Compound, Symmetry, Functional, Remark, Result
LiHfIrSi, "F-43m, #216", r²SCAN, -, hole mass (harmonic mean over directions) 0.654 m_e
ordered PtSe0.75S1.25, "Pm, #6", rVV10, doubtful: the gap is so narrow that the bands may be inverted, hole mass (harmonic mean over directions) 0.876 m_e
ordered Mg0.8Zn0.2S0.4Te0.4Se0.2, "Cm, #8", r²SCAN, -, hole mass (harmonic mean over directions) 0.658 m_e; highest zone-centre vibration of the computed cell 358.4 cm⁻¹; energy of mixing from Mg4ZnS2Se3 and Mg4ZnS2Te3 in the Imm2 structure -1.449 meV/atom
LaAlTa2O8, "Cmmm, #65", MS1, -, hole mass (harmonic mean over directions) 2.784 m_e
CsLi2Sb, "Fm-3m, #225", GGA-PBEsol, -, hole mass (harmonic mean over directions) 0.202 m_e
BaGe2O5, "P-1, #2", r²SCAN, doubtful: two programs disagree under PBEsol, hole mass (harmonic mean over directions) 2.571 m_e
LiZrRhSi, "F-43m, #216", BEEF-vdW, -, hole mass (harmonic mean over directions) 1.001 m_e; shear modulus (Hill average) 69.05 GPa; Young's modulus (Hill average) 178.8 GPa; elastic constant C11 201.5 GPa; elastic constant C12 117.0 GPa
Cs2K2OCl2, I4/mmm, GGA-PBEsol, doubtful, hole mass (harmonic mean over directions) 1.569 m_e